| Crystal | System | Theory | Remark | Result |
|---|---|---|---|---|
| Si(100)-(2×1), with one Cl on each dimer atom | etch step (*Si)2(*SiCl)SnCl + HCl(g) → (*Si)(*SiCl)SnCl2 + *SiH (HCl breaking the Sn-Si back bond; Sn in place of the reacting Si atom), 1.18 nm² cell | r²SCAN+rVV10 | - | ZPE correction to the activation energy from the adsorbed state -0.09 eV; transition-state ZPVE relative to that of the separated reactants -0.06 eV; vibrational zero-point correction to ΔE_ads of the unreacted molecule 0.03 eV; ZPE(product) − ZPE(separated reactants) 0.05 eV |
| a-SiO2 with 4.1 surface OH sites per nm² | etch step (*O)2SiF2 + HF(g) + iPrOH(g) → (*O)SiF3 + *OH + CH3(CH(CH3)(OH))(g) (HF breaking the Si-O back bond, with iPrOH as the proton's relay; once the site has reacted with 1 HF), cleavage of the 1.61 Å bond of the Si initially coordinated by F at 1.57 and 1.58 Å and O at 1.60 and 1.61 Å, cell area 1.45 nm² | r²SCAN+rVV10 | one patch of a glass that a learned potential made; one site of one small amorphous model; the surface is metastable, as it has a lower form | ZPE correction to the activation energy from the adsorbed state -0.03 eV; transition-state ZPVE relative to that of the separated reactants 0.11 eV; ΔZPE for co-adsorption of both molecules prior to reaction 0.14 eV; zero-point energy correction to the reaction energy from separated reactants to separated products 0.10 eV |
| H-terminated AlN(0001) apart from the reaction site | reaction H2(g) + C2H5* → H* + C2H6(g) (exchange with a surface group; the molecule's H atom bonds to the surface group's C atom, and the rest of the molecule stays on the surface) at a surface Al atom, 0.75 ML H coverage, H on an adjacent Al, 1.00 nm² surface cell | r²SCAN+rVV10 | the saddle covers only part of the step | zero-point energy correction to the activation energy from the adsorbed state 0.01 eV; change in the transition-state energy on including ZPE, versus separated reactants 0.11 eV |
| otherwise clean GaAs(001) with the β2(2×4) reconstruction | reaction PH3(g) + CH3* → PH2* + CH4(g) (exchange with a surface group; the molecule's H atom bonds to the surface group's C atom, and the rest of the molecule stays on the surface) at a surface Ga atom at the trench's edge, neighbouring As site occupied by H, cell area 2.55 nm² | r²SCAN+rVV10 | - | zero-point energy correction to the activation energy from the adsorbed state -0.10 eV; change in the transition-state energy on including ZPE, versus separated reactants -0.03 eV; zero-point vibrational contribution to ΔE_ads in the pre-reaction state 0.07 eV; zero-point energy correction to the reaction energy from the separated reactants to the separated products 0.06 eV |
| β-Si3N4(0001) with mixed NH2 (6.0 per nm²) and NH (6.0 per nm²) termination | reaction N-H* + N-SiH(NMe2)2* → (N)2SiH(NMe2)* + HNMe2 (later ligand exchange; following N-H* + SiH(NMe2)3 → N-SiH(NMe2)2* + HNMe2; the grafted Si is bonded to one NH of the surface), periodic surface cell, 1.50 nm² | r²SCAN+rVV10 | - | ZPE contribution to the activation energy 0.05 eV |
| otherwise H-covered Si(001)-2×1 with rebonded SB steps | reaction SiH2Cl2(g) → SiH2Cl* + Cl* (dissociative adsorption) at two neighbouring rebonded atoms at a step's foot (bare Ge and bare Ge), 4.73 nm² cell | r²SCAN+rVV10 | - | zero-point energy correction to the activation energy from the adsorbed state -0.02 eV; change in the transition-state energy on including ZPE, versus separated reactants -0.02 eV; zero-point vibrational contribution to ΔE_ads in the pre-reaction state 0.00 eV; ZPE contribution to the overall reaction energy, from the separated reactants to the product 0.01 eV |
| clean Ge(001)-2x1 | reaction GeH4(g) → GeH3* + H* (dissociative adsorption; GeH3 goes to the Sn atom and H to the Ge atom) at neighbouring atoms of two dimers in one row (bare Ge and bare Sn), periodic surface cell, 2.56 nm² | r²SCAN+rVV10 | - | zero-point energy correction to the activation energy from the adsorbed state -0.06 eV; change in the transition-state energy on including ZPE, versus separated reactants -0.04 eV; zero-point vibrational contribution to ΔE_ads in the pre-reaction state 0.02 eV; ZPE contribution to the overall reaction energy, from the separated reactants to the product 0.03 eV |
| (10-14) surface of NiCl2 | ligand transfer Cl* + Zn(C2H5)2 → C2H5* + ZnCl(C2H5), which hands C2H5 to a top Ni atom (originally bonded to 5 Cl), 1.44 nm^2 surface supercell | r²SCAN+rVV10 | its electronic state is in doubt; the saddle may be that of another motion | zero-point correction to the activation barrier from the adsorbed state 0.01 eV; difference in zero-point vibrational energy between the transition state and the separated reactants 0.00 eV |
| α-AlF3(01-12) at its fivefold site | ligand transfer F* + Sn(acac)2 → acac* + SnF(acac), which hands acac to a top Al atom (originally bonded to 5 F), 1.92 nm² cell | r²SCAN+rVV10 | the saddle covers only a later part of the step; the saddle may be that of another motion | ZPE(TS) − ZPE(IS), with IS the start of the reaction path 0.00 eV; difference in zero-point vibrational energy between the transition state and the separated reactants 0.01 eV |
| H-covered 4H-SiC(000-1) with bilayer steps, apart from the reacting sites | reaction SiH3CH3(g) → SiH2CH3* + H* (dissociative adsorption; SiH2CH3 goes to the C atom and H to the Si atom) at an atom of a step's edge and a top atom bonded to it (bare Si and bare C), periodic surface cell, 2.62 nm² | r²SCAN+rVV10 | - | zero-point energy correction to the activation energy from the adsorbed state 0.01 eV; change in the transition-state energy on including ZPE, versus separated reactants 0.05 eV; zero-point vibrational contribution to ΔE_ads in the pre-reaction state 0.04 eV; ZPE contribution to the overall reaction energy, from the separated reactants to the product 0.10 eV |
| hydroxylated α-Al2O3(0001) with 15.3 bridging OH/nm² | reaction O-H* + SiH2Cl2 → O-SiH2Cl* + HCl (first ligand exchange), periodic surface cell, 1.37 nm² | r²SCAN+rVV10 | - | zero-point energy correction to the activation energy from the adsorbed state -0.13 eV; change in the transition-state energy on including ZPE, versus separated reactants -0.11 eV; zero-point vibrational contribution to ΔE_ads in the pre-reaction state 0.02 eV; zero-point energy correction to the reaction energy from the separated reactants to the separated products -0.11 eV |
| otherwise clean Al0.25Ga0.75N(10-10) | reaction NH3(g) + CH3* → NH2* + CH4(g) (exchange with a surface group; the molecule's H atom bonds to the surface group's C atom, and the rest of the molecule stays on the surface) at a surface Ga atom, a neighbouring N bears H, 1.29 nm² cell | r²SCAN+rVV10 | one random arrangement of the alloy; the saddle covers only a later part of the step | zero-point energy correction to the activation energy from the adsorbed state -0.15 eV; change in the transition-state energy on including ZPE, versus separated reactants -0.02 eV |
| (100) surface of LiF | ligand transfer F* + AlCl(CH3)2 → CH3* + AlFCl(CH3), which hands CH3 to a top Li atom (originally bonded to 5 F), 1.18 nm^2 surface supercell | r²SCAN+rVV10 | - | zero-point correction to the activation barrier from the adsorbed state 0.00 eV; difference in zero-point vibrational energy between the transition state and the separated reactants 0.05 eV; change in zero-point energy on adsorption, before reaction 0.04 eV; zero-point energy correction to the reaction energy, from separated reactants to separated products -0.02 eV |
| H-terminated GaN(0001) apart from the reaction site | reaction SiH4(g) + NH2* → NH(SiH3)* + H2(g) (exchange with a surface group; the two bonds swap partners) at a surface Ga atom, 0.75 ML H coverage, H on an adjacent Ga, 1.05 nm² surface cell | r²SCAN+rVV10 | the saddle covers only a later part of the step; the surface rearranged as it relaxed | ΔE_ZPE for the forward barrier, measured from the beginning of the path -0.16 eV; change in the transition-state energy on including ZPE, versus separated reactants -0.07 eV |
| hydrogen-passivated (2×1) reconstruction of the germanium (001) surface, outside the reaction site | reaction Si4H10(g) → Si2H5* + Si2H5* (dissociative adsorption) at the two atoms of one dimer (bare Ge and bare Ge), periodic surface cell, 2.56 nm² | r²SCAN+rVV10 | - | zero-point energy correction to the activation energy from the adsorbed state 0.01 eV; change in the transition-state energy on including ZPE, versus separated reactants 0.02 eV; zero-point vibrational contribution to ΔE_ads in the pre-reaction state 0.01 eV; ZPE contribution to the overall reaction energy, from the separated reactants to the product 0.05 eV |